Computed values

| crystal | space group | theory | net spin moment [μB per atom] |
|---|---|---|---|
| MgBe3Te4 | Pm | r2SCAN+rVV10 | 0.00 |
| ordered Ga₀.₂Al₀.₈ | I4/m | DFT (r2SCAN) | 0.00 |
| AlScSe₃ | R3m | hybrid DFT (HSE06) | 0.00 |
| PbTiTeO6 | Pna21 | DFT (r2SCAN) | 0.00 |
| NiMo₂P₃ | P6₃/mmc | DFT (r2SCAN) | 0.00 |
| AlGa₂Li | P4/mmm | DFT (r2SCAN) | 0.00 |
| Bi₄Sn₄MgY₄Li₃ | P4̄2m | r2SCAN+rVV10 | 0.00 |
| Al₂La₂TeSe₅ | Amm2 | r2SCAN+D4 | 0.00 |
| ordered Hf₀.₅Ti₀.₅Nb | F4̄3m | DFT (r2SCAN) | 0.37 |
| Zr₇Mg₂O₁₆ | P1̄ | DFT (r2SCAN) | 0.00 |
| NaK₂SbS₄ | I4̄2m | r2SCAN+rVV10 | 0.00 |
| ThS | P6₃/mmc | DFT (r2SCAN) | 0.00 |
| Ag₂CaS₂ | P3̄m1 | DFT (r2SCAN) | 0.00 |
| AgAuGaAlTe4 | I-4 | r2SCAN+rVV10 | 0.00 |
| M'-TaYO₄ | - | DFT (r2SCAN) | 0.00 |
| K2HgSnTe4 | I-42m | r2SCAN+rVV10 | 0.00 |